First-principles data

ScBi2FeO6 in R3, +2% biaxial strain in the (0001) plane; LAK; net magnetization 0.50 Bohr magnetons per atom
AgSbO₂ in Pmc2₁; DFT-PBE; calculated density 7.007 g/cm3; average nearest-neighbor distance 2.183 Å; lattice constant a 4.373 Å; unit cell dimension b 5.539 Å; cell length c 5.120 Å; average nearest-neighbor distance at the 4-coordinate Sb site 2.119 Å
AgInTe₂ in P-42₁m, biaxially strained by +4.5% in the (100) plane, cell otherwise fixed; DFT-r2SCAN; energy relative to the unstrained structure 30.95 meV/atom; direction-averaged in-plane stress σ_ip (positive for tension) 3.374 GPa
ordered Sn₀.₃₁₂₅Ge₀.₆₈₇₅ in Pm, biaxial ε_∥ = +0.8%, (001) plane; DFT-r2SCAN; energy relative to the unstrained structure 1.256 meV/atom; direction-averaged in-plane stress σ_ip (positive for tension) 1.091 GPa
Ba₃SiS in Pm-3m; DFT-PBE (remark: doubtful); isotropic aggregate V_P 3.610 km/s; transverse acoustic velocity v_T in polycrystalline form 2.055 km/s; Debye temperature (elastic) 194.6 K
TlAgS in Pnma; DFT-HSE06; computed energy band gap 1.09 eV
SnO in Pmn21; rVV10; computed smallest valence-to-conduction band gap at the same k-point 2.075 eV [experiment: SnO (P4/nmm): smallest direct gap = 2.27 eV]
Fe₃V₂C₂ in C2/c; DFT-PBE; lattice constant a 11.72 Å; unit cell dimension b 4.435 Å; cell length c 5.157 Å; ∠(a, c) of the conventional cell 97.50 degrees
GeAl₂Te₄ in R-3m; r²SCAN+D3(BJ); density of states N(E) averaged over approximately E_F ± 0.2 eV 0.408 states/eV per atom
AlAuO₃ in C2/c; DFT-PBE; formation energy from the elements -1.30 eV per atom
hafnium(IV) sulfide, sheet; DFT-PBEsol (remark: without LO-TO splitting); top zone-centre optical mode 324 cm⁻¹
Co₂MgO₃ in P3m1; BLYP; maximum spin magnetic moment on a single atom 2.399 μB
TiSnPb₂O₆ in R3m, [0001] axis strained by +1.6%, remaining dimensions unchanged; DFT-PBE (remark: doubtful); CBM effective mass 1.08 mₑ
Sn₂Zn₂P₃As in C2, biaxial ε_∥ = -1%, (010) plane; GLLB-SC; computed smallest valence-to-conduction band gap at the same k-point 1.303 eV
ordered Sn₀.₅Ge₀.₅ in P6₃mc; GFN1-xTB (tight binding); volume per atom 28.3 A^3/atom
Hf₂SrPbO₆ in Fm-3m; DFT-PBEsol; formation energy from the elements -3.14 eV per atom